Computed values

SrBiSe3 (P212121) by r2SCAN+rVV10 -> n-type DOS effective mass 0.80 mₑ, 300 K effective density of conduction-band states NC 1.8e+19 per cm³, CB1–CB2 separation 0.00 eV, hole effective mass mh* 1.4 mₑ, density of states effective mass of holes 1.6 mₑ, Nv at 300 K 5.2e+19 per cm³
Ca3BiP (Pnma) by r2SCAN+rVV10 -> closest Ca–P contact distance 2.78 Å, closest Ca–Bi contact distance 3.21 Å
CaBi2Se4 (Cmcm) by r2SCAN shifted to the HSE06 gap+SOC -> refractive index in the long-wavelength limit 4.07, high-frequency dielectric constant 16.6, real part of the complex refractive index at 589 nm 4.37, long-wavelength birefringence 0.386, birefringence at a wavelength of 589 nm 0.230, energy at which direct absorption first reaches 1 per micrometre 0.69 eV
Sc5Rh2PdIn2 (P4/mbm, #127) by DFT (r2SCAN) -> N_3d(EF) of Sc in states/(eV·Sc atom) 0.74, N_4d(EF) of Rh in states/(eV·Rh atom) 0.24, N_4d(EF) of Pd in states/(eV·Pd atom) 0.088, N_5s(EF) of In in states/(eV·In atom) 0.057, N_5p(EF) of In in states/(eV·In atom) 0.32
L12 ZrIr3 by DFT (r2SCAN) -> Im ε_inter at ħω = 3 eV 25, Im ε_inter at ħω = 5 eV 14
Y8GeAs3Te4 (R-3m) by r2SCAN+rVV10 -> real part ε1 of the complex permittivity for 633 nm light 6.6, Im(ε) at 633 nm 6.6
C6H6CuN2O4 (C2/c, #15) by r2SCAN+rVV10 -> closest C–H contact distance 1.08 Å, closest C–O contact distance 1.24 Å, closest C–N contact distance 1.33 Å, closest Cu–O contact distance 1.97 Å
ScAuP2 (P4/nmm) by DFT (r2SCAN) -> Im ε_inter at ħω = 3 eV 16, Im ε_inter at ħω = 5 eV 7.8
Mg2ScCl6 (P-1, #2) by hybrid DFT (HSE06) -> calculated Eg (direct) 1.65 eV
FeWO3F2 (Cmcm, #63) by hybrid DFT (HSE06) -> calculated energy band gap 2.46 eV
V2FeCo (P4/mmm) by DFT (r2SCAN) -> average Bader volume of V 10.2 Å3, average Bader volume of Fe 14.1 Å3, average Bader volume of Co 14.0 Å3
LiIrGe (P4/nmm) by DFT (r2SCAN) -> Vzz(Li) -0.11 ×10²¹ V/m², Li-site field-gradient asymmetry parameter 0.00, absolute value of the nuclear quadrupole coupling constant of lithium 0.107 MHz, Li NQR frequency ν_NQR (highest line) 0.053 MHz, Vzz(Ge) -3.83 ×10²¹ V/m², Ge-site field-gradient asymmetry parameter 0.00
Sn2I3Br (P-3m1) by r2SCAN+rVV10 -> formation energy -0.58 eV atom⁻¹
AuBi2Sb2 (C2/m, #12) by r2SCAN+rVV10 -> V/N 27.9 Å³ per atom
Ta11Ru (Immm) by DFT (r2SCAN) -> V/N 17.6 Å³ per atom
Mn3Ni4Ga (I4/mmm) by DFT (r2SCAN) -> resistivity–mean free path product along the worst axis 14.0 ×10⁻¹⁶ Ω m², spin polarisation of the current 75 %
Fr2MnF6 (Fm-3m, #225) by r2SCAN+U shifted to the HSE06 gap -> refractive index in the long-wavelength limit 1.55, high-frequency dielectric constant 2.41, real part of the complex refractive index at 589 nm 1.57, Abbe coefficient 50, energy at which direct absorption first reaches 1 per micrometre 6.17 eV, calculated absorption onset relative to the band gap 0.74 eV
Sr3Mg7Sn4 (C2/m, #12) by DFT (r2SCAN) -> mean atoms-in-molecules (AIM) charge on Sr 1.32 e, mean atoms-in-molecules (AIM) charge on Mg 1.06 e, mean atoms-in-molecules (AIM) charge on Sn -2.84 e
C12H15NO5 (P2_1, #4) by r2SCAN+rVV10 shifted to the HSE06 gap -> refractive index for 589 nm light polarised parallel to the b-axis 1.58, principal refractive index at 589 nm (axis inclined 31° to c) 1.73, 589 nm refractive index along an indicatrix axis inclined at 40° to a 1.97
C10H10N2O3 (P-1, #2) by hybrid DFT (HSE06) -> calculated Eg (direct) 3.21 eV, calculated electronic band gap Eg with SOC included 3.05 eV
SrCaZnAs2 (Cmc2_1, #36) by r2SCAN+rVV10 -> shear modulus of elasticity 33.5 GPa, Young's modulus (Y) 82.4 GPa, Poisson's coefficient ν 0.23, ρ_calc 4.61 g/cm³, K 48.5 GPa, A^U 0.72
LaPtGe (P-6m2, #187) by DFT (r2SCAN) -> wavelength at the reflectance minimum 500 nm, reflectance at the local minimum of the reflection spectrum 28 %
Li4HgAs2 (R-3m, #166) by DFT (r2SCAN) -> average Bader volume of Li 4.0 Å3, average Bader volume of Hg 39.2 Å3, average Bader volume of As 45.3 Å3
Cs2PdCl4 (P4/mmm, #123) by r2SCAN+rVV10 -> pressure derivative of the band gap -34.1 meV/GPa, calculated band-gap deformation potential dE_g/d ln V 0.44 eV, calculated V(∂Eg^dir/∂V) 0.44 eV, K 12.8 GPa